GW (G0W0 from r²SCAN) gives As substituting for Bi (site 3 of 4) in MgBi4O8 (P1) (1 in 8) (remark: doubtful) a theoretical largest spacing between adjacent energy levels near the Fermi level of 2.041 eV.
AM05 predicts that the (11-20) surface plane of MgSc2Au4In intermetallic (R-3m, no. 166) (film 4.7 angstroms in thickness) (remark: doubtful: it includes the strain energy of another functional's geometry) has a surface energy γ of 1.3 J m⁻².
r²SCAN+D3(BJ)-ATM predicts that Al substituting for Ga in Mg3Ga (Pmmn) (1 in 8) has a substitutional energy of 0.4 eV.
rVV10 predicts that a sheet of Cu2TeBr6 (R-3) (2 layers) has a hole effective mass (harmonic mean over directions) of 0.898 m₀.